First-principles data

When In2PAs in P-4m2 (-1% biaxial strain in the (110) plane) is calculated with DFT (PBE), the softest optical mode frequency at q = 0 (negative if unstable) is 55.83 cm-1.
We ran TPSS on ordered Si0.5Sn0.5 in R-3m and found that its softest optical mode frequency at q = 0 (negative if unstable) is 50.87 cm-1.
When PbSnHf2O6 in P4/mmm is calculated with DFT (PBEsol), the softest optical mode frequency at q = 0 (negative if unstable) is -157.3 cm-1.
We ran MS2 on an isolated sheet of hafnium sulfide HfS2 (in-plane strain: +0.75%, biaxial) and found that its softest optical mode frequency at q = 0 (negative if unstable) is 155.4 cm-1.
We ran CHGNet 0.3.0 (machine-learned potential) on the lanthanum nickel titanium oxide La2NiTiO6 in P4/mmm and found that its softest optical mode frequency at q = 0 (negative if unstable) is -27.42 cm-1.
When the tantalum platinum silicide TaPtSi in F-43m (in the unit cell of TaNiSi) is calculated with DFT (PBEsol), the softest optical mode frequency at q = 0 (negative if unstable) is 249.7 cm-1.
We ran DFT (PBEsol) on ordered In0.5Ga0.5P in P3m1 (+2.4% biaxial strain parallel to (0001), zero out-of-plane strain) and found that its softest optical mode frequency at q = 0 (negative if unstable) is 61.46 cm-1.
Experimentally, unstrained AlN (P63mc) has an electronic permittivity of 4.6. When wurtzite AlN in P63mc (+1.2% biaxial strain in the (0001) plane) is calculated with DFT (PBEsol), the softest optical mode frequency at q = 0 (negative if unstable) is 239.7 cm-1 and the orientationally averaged electronic relative permittivity ε_r,∞ is 4.605.